alpha-MnO4S; r2SCAN+U; μ_0M of the weak FM component 1.4 mT